Computed values

At the harmonic transition-state theory on r2SCAN+rVV10//rev-vdW-DF2 level, the reaction CH* → C* + H* on Rh(211) (remark: the same calculation in rev-vdW-DF2 missed its lab check on barriers; the slab's lower magnetic state isn't used) shows a log10(kf/s⁻¹) at 200 °C of 6.8, a log10(kf/s⁻¹) at 300 °C of 7.9, a log10(kf/s⁻¹) at 400 °C of 8.7 and a log₁₀(k_−1/s⁻¹), reverse step, per site with θ = 1 for each reacting adsorbate, T = 300 °C of 4.9. At the harmonic transition-state theory on optB88-vdW//rev-vdW-DF2 level, the H-elimination step cyclo[C(CH2CH3)CHCH(O)CHCHCH]* → cyclo[C(CHCH3)CHCH(O)CHCHCH]* + H* on an Mo(111) slab (remark: the same calculation in rev-vdW-DF2 missed its lab check on barriers) shows a log10(kf/s⁻¹) at 200 °C of 11.6, a log10(kf/s⁻¹) at 300 °C of 11.8, a log10(kf/s⁻¹) at 400 °C of 12.0 and a log₁₀(k_−1/s⁻¹), reverse step, per site with θ = 1 for each reacting adsorbate, T = 300 °C of 7.5. According to harmonic transition-state theory on rev-vdW-DF2, the reaction CH* → C* + H* on Si-terminated PtSi(011) (axes b < a < c) (remark: this method missed its lab check on barriers; the surface itself rearranges) has a log10(kf/s⁻¹) at 200 °C of -7.6, a log10(kf/s⁻¹) at 300 °C of -4.0, a log10(kf/s⁻¹) at 400 °C of -1.4 and a log₁₀(k_−1/s⁻¹), reverse step, per site with θ = 1 for each reacting adsorbate, T = 300 °C of 1.2. According to harmonic transition-state theory on r2SCAN+rVV10//rev-vdW-DF2, *CH3C(C)C(CH3)CHO + *O → *CH3C(C)C(CH3)CO + *OH on Ru(10-15) (remark: the same calculation in rev-vdW-DF2 missed its lab check on barriers) has a log10 of the forward rate constant in site⁻¹ s⁻¹ at 200 °C and unit coverages of -7.0, a log10 of the forward rate constant in site⁻¹ s⁻¹ at 300 °C and unit coverages of -3.5, a log10 of the forward rate constant in site⁻¹ s⁻¹ at 400 °C and unit coverages of -0.9 and a log₁₀(k_−1/s⁻¹), reverse step, per site with θ = 1 for each reacting adsorbate, T = 300 °C of -4.5. At the harmonic transition-state theory on rev-vdW-DF2 level, CH3C(C)O(a) → CH3CO(a) + C(a) on the cobalt (0001) surface (remark: this method missed its lab check on barriers) shows a log10(kf/s⁻¹) at 200 °C of 4.6, a log10(kf/s⁻¹) at 300 °C of 6.0, a log10(kf/s⁻¹) at 400 °C of 7.0 and a log₁₀(k_−1/s⁻¹), reverse step, per site with θ = 1 for each reacting adsorbate, T = 300 °C of 8.7. According to harmonic transition-state theory on r2SCAN+rVV10//rev-vdW-DF2, the reaction CNH2* → CNH* + H* on Si-terminated ZrSi2(021) (axes c < a < b) (remark: the same calculation in rev-vdW-DF2 missed its lab check on barriers) has a log10(kf/s⁻¹) at 200 °C of 6.3, a log10(kf/s⁻¹) at 300 °C of 7.5, a log10(kf/s⁻¹) at 400 °C of 8.4 and a log₁₀(k_−1/s⁻¹), reverse step, per site with θ = 1 for each reacting adsorbate, T = 300 °C of 3.0. At the harmonic transition-state theory on rev-vdW-DF2 level, CH3CH2C(ads) → CH3CHC(ads) + H(ads) on the Pt(111) surface (remark: this method missed its lab check on barriers) shows a log10(kf/s⁻¹) at 200 °C of 3.8, a log10(kf/s⁻¹) at 300 °C of 5.4, a log10(kf/s⁻¹) at 400 °C of 6.5 and a log₁₀(k_−1/s⁻¹), reverse step, per site with θ = 1 for each reacting adsorbate, T = 300 °C of 6.2. At the harmonic transition-state theory on optB88-vdW//rev-vdW-DF2 level, the reaction Al(N(CH3)2)2Br* → Al(N(CH3)2)2* + Br* on Al-terminated γ-TiAl(110) (remark: the same calculation in rev-vdW-DF2 missed its lab check on barriers) shows a log10(kf/s⁻¹) at 200 °C of 9.3, a log10(kf/s⁻¹) at 300 °C of 9.9, a log10(kf/s⁻¹) at 400 °C of 10.3, a log₁₀(k_−1/s⁻¹), reverse step, per site with θ = 1 for each reacting adsorbate, T = 300 °C of 11.3 and a log10 of the reactive uptake coefficient per gas-surface collision at T = 300 °C of 0.0. At the harmonic transition-state theory on optB88-vdW//rev-vdW-DF2 level, the splitting of adsorbed MoOBr4 into adsorbed MoOBr3 and one bromine adatom on the silicon-terminated (10-11) plane of hexagonal MoSi2 (remark: the same calculation in rev-vdW-DF2 missed its lab check on barriers; the surface itself rearranges) shows a log10(kf/s⁻¹) at 200 °C of 11.9, a log10(kf/s⁻¹) at 300 °C of 12.0, a log10(kf/s⁻¹) at 400 °C of 12.1, a log₁₀(k_−1/s⁻¹), reverse step, per site with θ = 1 for each reacting adsorbate, T = 300 °C of 2.2 and a log10 of the reactive uptake coefficient per gas-surface collision at T = 300 °C of 0.0. At the harmonic transition-state theory on RPBE//rev-vdW-DF2 level, the decomposition of chemisorbed or physisorbed CH2CHCH to surface-bound CHCHCH and H on Al/Ni-terminated NiAl(110) shows a log10(kf/s⁻¹) at 200 °C of 6.7, a log10(kf/s⁻¹) at 300 °C of 7.9, a log10(kf/s⁻¹) at 400 °C of 8.7 and a log₁₀(k_−1/s⁻¹), reverse step, per site with θ = 1 for each reacting adsorbate, T = 300 °C of 8.3. According to harmonic transition-state theory on r2SCAN+rVV10//rev-vdW-DF2, SiH2I(ads) → SiH2(ads) + I(ads) on the Cu(111) surface (remark: the same calculation in rev-vdW-DF2 missed its lab check on barriers) has a log10(kf/s⁻¹) at 200 °C of 13.0, a log10(kf/s⁻¹) at 300 °C of 12.9, a log10(kf/s⁻¹) at 400 °C of 12.8 and a log₁₀(k_−1/s⁻¹), reverse step, per site with θ = 1 for each reacting adsorbate, T = 300 °C of 10.2. According to harmonic transition-state theory on RPBE//rev-vdW-DF2, the reaction NH3* → NH2* + H* on Ir(111) precovered with 7.8 F per nm² (1.03 nm² cell) has a log10(kf/s⁻¹) at 200 °C of -7.3, a log10(kf/s⁻¹) at 300 °C of -3.7, a log10(kf/s⁻¹) at 400 °C of -1.1 and a log₁₀(k_−1/s⁻¹), reverse step, per site with θ = 1 for each reacting adsorbate, T = 300 °C of 6.5. According to harmonic transition-state theory on rev-vdW-DF2, the reaction Ti(CH3)(Cp)* → Ti(Cp)* + CH3* on Si-terminated C49-TiSi2(021) (axes a < c < b) (remark: this method missed its lab check on barriers) has a log10(kf/s⁻¹) at 200 °C of 9.6, a log10(kf/s⁻¹) at 300 °C of 10.1, a log10(kf/s⁻¹) at 400 °C of 10.5 and a log₁₀(k_−1/s⁻¹), reverse step, per site with θ = 1 for each reacting adsorbate, T = 300 °C of -1.1. At the harmonic transition-state theory on rev-vdW-DF2 level, the reaction Ti(HN(CH3)2)(N(CH3)2)2Cp(NH)* → Ti(N(CH3)2)2Cp(NH)* + HN(CH3)2* on N/Ti-terminated TiN(100) (remark: this method missed its lab check on barriers; the barrier may be far too high, as the path may not begin at the reactant's lowest pose) shows a log10(kf/s⁻¹) at 200 °C of -0.2, a log10(kf/s⁻¹) at 300 °C of 2.4, a log10(kf/s⁻¹) at 400 °C of 4.2 and a log₁₀(k_−1/s⁻¹), reverse step, per site with θ = 1 for each reacting adsorbate, T = 300 °C of -3.2. According to harmonic transition-state theory on optB88-vdW//rev-vdW-DF2, *Ru(PF3)3 → *Ru(PF3)2 + *PF3 on the Al-terminated (100) facet of RuAl (remark: the same calculation in rev-vdW-DF2 missed its lab check on barriers; the barrier may be too low, as DFT didn't follow the whole path) has a log10(kf/s⁻¹) at 200 °C of 1.6, a log10(kf/s⁻¹) at 300 °C of 3.7 and a log10(kf/s⁻¹) at 400 °C of 5.2. At the harmonic transition-state theory on rev-vdW-DF2 level, adsorbed Ta(CH3)F4 + adsorbed H → adsorbed TaF4 + adsorbed CH4 on Al-terminated Al3Ta(110) (remark: this method missed its lab check on barriers; a lower minimum lies just before the saddle) shows a log10 of the forward rate constant in site⁻¹ s⁻¹ at 200 °C and unit coverages of 7.2, a log10 of the forward rate constant in site⁻¹ s⁻¹ at 300 °C and unit coverages of 8.2 and a log10 of the forward rate constant in site⁻¹ s⁻¹ at 400 °C and unit coverages of 8.9. At the harmonic transition-state theory on RPBE//rev-vdW-DF2 level, the elementary step SiCl4* → SiCl3* + Cl* on the Ni-terminated (100) surface of δ-Ni2Si (axes b < a < c) (remark: the saddle is mainly another motion than the bond's breaking) shows a log10(kf/s⁻¹) at 200 °C of 7.3, a log10(kf/s⁻¹) at 300 °C of 8.2, a log10(kf/s⁻¹) at 400 °C of 8.8, a log₁₀(k_−1/s⁻¹), reverse step, per site with θ = 1 for each reacting adsorbate, T = 300 °C of -1.0 and a log10 of the reactive uptake coefficient per gas-surface collision at T = 300 °C of -9.3. According to harmonic transition-state theory on rev-vdW-DF2, Al(CH3CH(CH2)CH3)2* → Al(CH3CH(CH2)CH3)* + CH3CH(CH2)CH3* on the Al/Ir-terminated IrAl(110) surface (remark: this method missed its lab check on barriers) has a log10(kf/s⁻¹) at 200 °C of 7.8, a log10(kf/s⁻¹) at 300 °C of 8.7, a log10(kf/s⁻¹) at 400 °C of 9.4 and a log₁₀(k_−1/s⁻¹), reverse step, per site with θ = 1 for each reacting adsorbate, T = 300 °C of 6.5. According to harmonic transition-state theory on RPBE//rev-vdW-DF2, the reaction TaH2* → TaH* + H* on Si-terminated TaSi2(10-12) (remark: the surface itself rearranges) has a log10(kf/s⁻¹) at 200 °C of 8.1, a log10(kf/s⁻¹) at 300 °C of 9.1, a log10(kf/s⁻¹) at 400 °C of 9.7 and a log₁₀(k_−1/s⁻¹), reverse step, per site with θ = 1 for each reacting adsorbate, T = 300 °C of 10.7. At the harmonic transition-state theory on rev-vdW-DF2 level, the reaction W((CH3)3CN)(N(CH3)2)2* → W(N(CH3)2)2* + (CH3)3CN* on W(110) (remark: this method missed its lab check on barriers) shows a log10(kf/s⁻¹) at 200 °C of 1.3, a log10(kf/s⁻¹) at 300 °C of 3.2, a log10(kf/s⁻¹) at 400 °C of 4.5 and a log₁₀(k_−1/s⁻¹), reverse step, per site with θ = 1 for each reacting adsorbate, T = 300 °C of -7.7. At the harmonic transition-state theory on rev-vdW-DF2 level, the reaction SiIN(C(CH3)(NCH3))(CH3)* → Me-amd* + SiI* on Si-terminated NiSi2(111) (Me-amd: N,N'-dimethylacetamidinate) (remark: this method missed its lab check on barriers; a lower path, on which other bonds change too, may exist) shows a log10(kf/s⁻¹) at 200 °C of 4.2, a log10(kf/s⁻¹) at 300 °C of 5.7, a log10(kf/s⁻¹) at 400 °C of 6.9 and a log₁₀(k_−1/s⁻¹), reverse step, per site with θ = 1 for each reacting adsorbate, T = 300 °C of 5.2. According to harmonic transition-state theory on r2SCAN+rVV10//rev-vdW-DF2, the surface reaction Ta(CO)4* → Ta(CO)3* + CO* on the N termination of ε-phase TaN(10-11) (remark: the same calculation in rev-vdW-DF2 missed its lab check on barriers) has a log10(kf/s⁻¹) at 200 °C of 8.2, a log10(kf/s⁻¹) at 300 °C of 8.9, a log10(kf/s⁻¹) at 400 °C of 9.4 and a log₁₀(k_−1/s⁻¹), reverse step, per site with θ = 1 for each reacting adsorbate, T = 300 °C of 3.9. According to harmonic transition-state theory on RPBE//rev-vdW-DF2, the reaction SiFCH3* → SiCH3* + F* on Si-terminated Mo3Si(110) has a log10(kf/s⁻¹) at 200 °C of 7.3, a log10(kf/s⁻¹) at 300 °C of 8.2, a log10(kf/s⁻¹) at 400 °C of 8.8 and a log₁₀(k_−1/s⁻¹), reverse step, per site with θ = 1 for each reacting adsorbate, T = 300 °C of 6.8. According to harmonic transition-state theory on RPBE//rev-vdW-DF2, the reaction CH3CHCH2* → CH3CHCH* + H* on Ru/Si-terminated CsCl-type RuSi(110) has a log10(kf/s⁻¹) at 200 °C of 4.5, a log10(kf/s⁻¹) at 300 °C of 6.0, a log10(kf/s⁻¹) at 400 °C of 7.0, a log₁₀(k_−1/s⁻¹), reverse step, per site with θ = 1 for each reacting adsorbate, T = 300 °C of 8.9 and a log10 of the reactive uptake coefficient per gas-surface collision at T = 300 °C of -11.5. At the harmonic transition-state theory on r2SCAN+rVV10//rev-vdW-DF2 level, the surface reaction Al(N(CH3)2)Cl2(ads) → AlCl2(ads) + N(CH3)2(ads) on RhAl(110), Al/Rh-terminated (remark: the same calculation in rev-vdW-DF2 missed its lab check on barriers) shows a log10(kf/s⁻¹) at 200 °C of 6.1, a log10(kf/s⁻¹) at 300 °C of 7.3, a log10(kf/s⁻¹) at 400 °C of 8.1, a log₁₀(k_−1/s⁻¹), reverse step, per site with θ = 1 for each reacting adsorbate, T = 300 °C of 10.2 and a log10 of the reactive uptake coefficient per gas-surface collision at T = 300 °C of 0.0. According to harmonic transition-state theory on r2SCAN+rVV10//rev-vdW-DF2, the reaction MoO2(NH)Br* → MoO2(NH)* + Br* on Mo/N-terminated β-Mo2N(001) (remark: the same calculation in rev-vdW-DF2 missed its lab check on barriers; the program warned about an electronic state) has a log10(kf/s⁻¹) at 200 °C of 12.0, a log10(kf/s⁻¹) at 300 °C of 12.1, a log10(kf/s⁻¹) at 400 °C of 12.2 and a log₁₀(k_−1/s⁻¹), reverse step, per site with θ = 1 for each reacting adsorbate, T = 300 °C of 11.2. At the harmonic transition-state theory on r2SCAN+rVV10//rev-vdW-DF2 level, the reaction C2H4* → 2 CH2* on Si-terminated NbSi2(10-12) (remark: the same calculation in rev-vdW-DF2 missed its lab check on barriers) shows a log10(kf/s⁻¹) at 200 °C of 3.0, a log10(kf/s⁻¹) at 300 °C of 4.8, a log10(kf/s⁻¹) at 400 °C of 6.1, a log₁₀(k_−1/s⁻¹), reverse step, per site with θ = 1 for each reacting adsorbate, T = 300 °C of 0.5 and a log10 of the reactive uptake coefficient per gas-surface collision at T = 300 °C of -0.9. According to harmonic transition-state theory on r2SCAN+rVV10//rev-vdW-DF2, the decomposition of chemisorbed or physisorbed SiCl3CH2CHCH2 to surface-bound SiCl2CH2CHCH2 and Cl on Ni/Si-terminated NiSi(111) (remark: the same calculation in rev-vdW-DF2 missed its lab check on barriers) has a log10(kf/s⁻¹) at 200 °C of 4.0, a log10(kf/s⁻¹) at 300 °C of 5.4, a log10(kf/s⁻¹) at 400 °C of 6.4, a log₁₀(k_−1/s⁻¹), reverse step, per site with θ = 1 for each reacting adsorbate, T = 300 °C of -5.9 and a log10 of the reactive uptake coefficient per gas-surface collision at T = 300 °C of 0.0. According to harmonic transition-state theory on rev-vdW-DF2, the reaction CHNH* → CNH* + H* on Al-terminated θ-CuAl2(001) (remark: this method missed its lab check on barriers) has a log10(kf/s⁻¹) at 200 °C of -2.1, a log10(kf/s⁻¹) at 300 °C of 0.5, a log10(kf/s⁻¹) at 400 °C of 2.4 and a log₁₀(k_−1/s⁻¹), reverse step, per site with θ = 1 for each reacting adsorbate, T = 300 °C of 8.1. According to harmonic transition-state theory on RPBE//rev-vdW-DF2, detachment of acac from SiH2 in SiH2OC(CH3)(CHC(CH3)(O))* on Ni(111), with both fragments remaining adsorbed (acac: acetylacetonate) (remark: the saddle has no imaginary mode on a rigid slab) has a log10(kf/s⁻¹) at 200 °C of 6.5, a log10(kf/s⁻¹) at 300 °C of 7.7, a log10(kf/s⁻¹) at 400 °C of 8.5 and a log₁₀(k_−1/s⁻¹), reverse step, per site with θ = 1 for each reacting adsorbate, T = 300 °C of 9.6. According to harmonic transition-state theory on optB88-vdW//rev-vdW-DF2, the decomposition of chemisorbed or physisorbed CH3NHC to surface-bound CH3NC and H on Al/Co-terminated CoAl(110) (remark: the same calculation in rev-vdW-DF2 missed its lab check on barriers) has a log10(kf/s⁻¹) at 200 °C of -0.3, a log10(kf/s⁻¹) at 300 °C of 2.0, a log10(kf/s⁻¹) at 400 °C of 3.6 and a log₁₀(k_−1/s⁻¹), reverse step, per site with θ = 1 for each reacting adsorbate, T = 300 °C of -0.2.